We ran r2SCAN on the neutral V_N defect in monoclinic AlMgN3Si (Cc) and found that its change of the net moment by a vacancy is 1 μB.
We ran r2SCAN+rVV10 on the neutral V_Te defect in monoclinic In2Te6Zn3 (C2) and found that its change of the net moment by a vacancy is 0.00 μB.